DFT results

- TaIr in Pmma: PBEsol (remark: not checked against measurements; the lattice has imaginary phonons at 295 K in one or more functionals) A_FS (sum of spin-up and spin-down) 35.4 Å⁻², Fermi velocity averaged over the Fermi surface 5.33 ×10⁵ m/s, DOS at E_F 0.717 states/(eV atom)
- α-WB in I4_1/amd, #141: TASK (remark: not checked against measurements) A_FS (sum of spin-up and spin-down) 29.0 Å⁻², Fermi velocity averaged over the Fermi surface 7.88 ×10⁵ m/s, DOS at E_F 0.260 states/(eV atom)
- P1 Ru1 Ti1 in P-62m, #189: LAK (remark: not checked against measurements; the lattice has imaginary phonons at 295 K in one or more functionals) A_FS (sum of spin-up and spin-down) 19.9 Å⁻², Fermi velocity averaged over the Fermi surface 2.19 ×10⁵ m/s, DOS at E_F 1.03 states/(eV atom)